Compound & Symmetry & Theory & Average volume per atom [Å3/atom] \\
\hline
Br$_{6}$Cs$_{3}$Ho & No. 225 & SevenNet-l3i5 (machine-learned potential) & 47.7 \\